Computed values

HSE predicts that ordered Mg0.5Cd0.5Se (space group P-4m2, no. 115) (remark: doubtful: it includes the strain energy of another functional's geometry) has an enthalpy of mixing ΔH_mix from the F-43m end members MgSe and CdSe of 0.707 meV per atom.